{"compound": "BN", "space_group": "P-62c", "system": "(0001) surface", "method": "r2SCAN+D4", "surface energy [J/m²]": 0.2}
{"compound": "Fe22GaB6", "space_group": "F-43m", "system": "(100) surface", "method": "r²SCAN", "surface energy [J/m²]": 2.5}